Simulation summary

Crystal & Symmetry & System & Method & Result & experimental value \\
\hline
intermetallic TiMo & Cmme & - & r2SCAN+rVV10 & crystallographic density D$_x$ 7.42 g/cm3; E$_{coh}$ 5.46 eV/atom; DOS(E$_F$) 1.26 per eV per atom & - \\
K2UCl6 & I4/mmm & - & r2SCAN+rVV10 & crystallographic density D$_x$ 3.05 g/cm3; E$_{coh}$ 4.01 eV/atom & - \\
NaBaVO$_4$ (sodium barium vanadium oxide) & P3 & - & r2SCAN+U & crystallographic density D$_x$ 4.23 g/cm3; signed distance to the hull of all other phases (positive above) 18 meV/atom & - \\
AsSeI & P3m1 & - & r2SCAN+rVV10 & crystallographic density D$_x$ 5.43 g/cm3; signed distance to the hull of all other phases (positive above) 38 meV/atom; E$_{coh}$ 2.55 eV/atom & - \\
Pb2ThXeO4 & P4/mmm & - & r2SCAN+rVV10 & crystallographic density D$_x$ 7.77 g/cm3; signed distance to the hull of all other phases (positive above) 50 meV/atom; E$_{coh}$ 5.20 eV/atom & - \\
Sr$_2$VMoO$_6$ (strontium vanadium molybdenum oxide) & Fmm2 & - & r2SCAN+U & crystallographic density D$_x$ 5.67 g/cm3; signed distance to the hull of all other phases (positive above) 17 meV/atom & - \\
Rb2LuYO4 & P-3m1 & - & r2SCAN & crystallographic density D$_x$ 6.23 g/cm3; signed distance to the hull of all other phases (positive above) 4 meV/atom; E$_{coh}$ 5.61 eV/atom & - \\
Ge1 Na2 O6 Te1 & P-31c & - & r2SCAN & crystallographic density D$_x$ 4.75 g/cm3; signed distance to the hull of all other phases (positive above) -48 meV/atom; E$_{coh}$ 4.22 eV/atom & - \\
LiPdRhF$_6$ (lithium palladium rhodium fluoride) & R3 & - & PBE & crystallographic density D$_x$ 4.65 g/cm3; signed distance to the hull of all other phases (positive above) 22 meV/atom; E$_{coh}$ 3.70 eV/atom & - \\
Hf8C7 & P-3m1 & no spin & r2SCAN & crystallographic density D$_x$ 12.58 g/cm3; E$_{coh}$ 7.96 eV/atom; DOS(E$_F$) 0.29 per eV per atom & - \\
LiFeZnP2 & Pccm & - & r2SCAN & crystallographic density D$_x$ 3.57 g/cm3; E$_{coh}$ 3.25 eV/atom & - \\
zircon-type NbBO$_4$ & - & - & r2SCAN+rVV10 & crystallographic density D$_x$ 5.26 g/cm3; signed distance to the hull of all other phases (positive above) -73 meV/atom; E$_{coh}$ 6.94 eV/atom & density = 5.27 g/cm³ (zircon type, X-ray density) \\
intermetallic SmBi & Fm-3m & - & r2SCAN+rVV10 & crystallographic density D$_x$ 9.12 g/cm3; signed distance to the hull of all other phases (positive above) -250 meV/atom; DOS(E$_F$) 0.12 per eV per atom & - \\
BaSrTc2O6 & P4/mmm & - & r2SCAN & crystallographic density D$_x$ 6.72 g/cm3; E$_{coh}$ 5.76 eV/atom & - \\
KNbWO$_6$ (potassium niobium tungsten oxide) & P3 & non-spin-polarized & r2SCAN & crystallographic density D$_x$ 4.86 g/cm3; E$_{coh}$ 6.15 eV/atom & - \\
ordered ZrSb$_{0.5}$P$_{0.5}$ & P6$_3$/mmc & - & r2SCAN & crystallographic density D$_x$ 6.53 g/cm3; E$_{coh}$ 5.62 eV/atom; DOS(E$_F$) 0.249 per eV per atom & - \\
K$_2$HfF$_6$ (potassium hafnium fluoride) & P4/mnc & - & r2SCAN+rVV10 & crystallographic density D$_x$ 3.95 g/cm3; signed distance to the hull of all other phases (positive above) 97 meV/atom; E$_{coh}$ 5.20 eV/atom & K2HfF6 (C2/c): density = 4.76 g/cm³ \\
Fe$_2$CrVO$_6$ (iron chromium vanadium oxide) & R3 & - & r2SCAN & crystallographic density D$_x$ 5.20 g/cm3; signed distance to the hull of all other phases (positive above) 20 meV/atom; E$_{coh}$ 5.56 eV/atom & - \\
Ta$_4$WB$_4$ (tantalum tungsten boride) & Immm & - & PBE & crystallographic density D$_x$ 14.73 g/cm3; E$_{coh}$ 8.05 eV/atom; DOS(E$_F$) 0.24 per eV per atom & - \\
KAgCu$_2$Te$_2$ (potassium silver copper telluride) & C2/m & - & r2SCAN+rVV10 & crystallographic density D$_x$ 6.07 g/cm3; E$_{coh}$ 3.30 eV/atom & - \\
NaCl-type SrO & - & - & r2SCAN & crystallographic density D$_x$ 5.01 g/cm3; E$_{coh}$ 5.29 eV/atom & density = 5.1 g/cm³ (cubic, 298 K), cohesive energy = 1002 kJ/mol (heats of formation) \\
Rb$_2$PdSe$_4$ (rubidium palladium selenide) & C2/m & - & r2SCAN+rVV10 & crystallographic density D$_x$ 4.65 g/cm3; signed distance to the hull of all other phases (positive above) 8 meV/atom; E$_{coh}$ 3.23 eV/atom & - \\
KLiOs$_2$O$_6$ (potassium lithium osmium oxide) & P6$_3$/mmc & - & r2SCAN & crystallographic density D$_x$ 6.63 g/cm3; E$_{coh}$ 5.04 eV/atom & - \\
LaMnCuSi$_2$ (lanthanum manganese copper silicide) & I-4m2 & - & r2SCAN & crystallographic density D$_x$ 5.83 g/cm3; signed distance to the hull of all other phases (positive above) 22 meV/atom; E$_{coh}$ 4.68 eV/atom; DOS(E$_F$) 0.42 per eV per atom & - \\
LiCaAlF$_6$ (LiCAF) & - & - & r2SCAN & crystallographic density D$_x$ 3.00 g/cm3; signed distance to the hull of all other phases (positive above) -19 meV/atom; E$_{coh}$ 5.26 eV/atom & density = 2.99 g/cm³ (trigonal, 300 K) \\
KYCu2As2 & P-3m1 & - & r2SCAN & crystallographic density D$_x$ 5.16 g/cm3; E$_{coh}$ 3.89 eV/atom; DOS(E$_F$) 0.155 per eV per atom & - \\
K2CN2 & C2/m & - & r2SCAN & crystallographic density D$_x$ 2.19 g/cm3; signed distance to the hull of all other phases (positive above) -161 meV/atom; E$_{coh}$ 4.38 eV/atom & - \\
Cr$_2$B (chromium boride) & I4/mcm & - & PBE & crystallographic density D$_x$ 6.77 g/cm3; signed distance to the hull of all other phases (positive above) 1 meV/atom; E$_{coh}$ 5.21 eV/atom; DOS(E$_F$) 0.88 per eV per atom & density = 6.53 g/cm³ (tetragonal) \\
RbLiMgI$_4$ (rubidium lithium magnesium iodide) & I-4 & - & r2SCAN & crystallographic density D$_x$ 3.44 g/cm3; signed distance to the hull of all other phases (positive above) 15 meV/atom; E$_{coh}$ 2.70 eV/atom & - \\
Sr$_2$ScVO$_6$ (strontium scandium vanadium oxide) & Fm-3m & - & r2SCAN & crystallographic density D$_x$ 4.99 g/cm3; signed distance to the hull of all other phases (positive above) 66 meV/atom; E$_{coh}$ 6.18 eV/atom & - \\
Na$_2$HgF$_4$ (sodium mercury fluoride) & Cmmm & - & r2SCAN & crystallographic density D$_x$ 4.97 g/cm3; signed distance to the hull of all other phases (positive above) 67 meV/atom; E$_{coh}$ 3.19 eV/atom & - \\
CsNi$_3$S$_4$ (cesium nickel sulfide) & P6/mmm & - & PBE & crystallographic density D$_x$ 3.70 g/cm3; signed distance to the hull of all other phases (positive above) -5 meV/atom; E$_{coh}$ 4.01 eV/atom; DOS(E$_F$) 0.97 per eV per atom & - \\